DFT results

## GaSrTeO₆ in #163
r2SCAN meta-GGA results
size of the O NMR quadrupolar coupling CQ: 4.83 MHz
highest-frequency O NQR line: 1.30 MHz

## GaAu₂Ba in #62
r2SCAN meta-GGA results
size of the Ga NMR quadrupolar coupling CQ: 25.1 MHz
highest-frequency Ga NQR line: 12.7 MHz